First-principles data

## NbMoTe4 [P-6m2, #187]
r2SCAN+rVV10 results
remark: doubtful: it includes the strain energy of another functional's geometry
E_f: -0.40 eV/atom

## rocksalt CsCl, -2% biaxial strain parallel to (001)
GW (G0W0 from PBE) results
calculated energy band gap: 7.57 eV
observed: unstrained CsCl (Pm-3m): band gap = 8.1 eV

## SnPb4Se5 [I4/mmm, #139], +1% biaxial strain parallel to (001)
LAK results
strain energy: 2.188 meV/atom
average in-plane normal stress (+ tensile, − compressive): 1.109 GPa

## Mn4TaSc [P-6m2, #187], +1.6% biaxial strain parallel to (0001)
PET-OMat-S (machine-learned potential) results
strain energy: 4.967 meV/atom
average in-plane normal stress (+ tensile, − compressive): 3.496 GPa